Computed values

With revTPSS, we obtain for La₂PdCuSi₄ [Amm2] a density of states within about 0.2 eV of the Fermi level of 0.307 states/eV per atom.